* LaHf₃Bi₅ (space group P6̄2m, #189), at 1.5 GPa: RPBE computed band gap 0.00 eV
* TaMoCo₄ (space group P6̄m2, #187): DFT (PBE) computed band gap 0.00 eV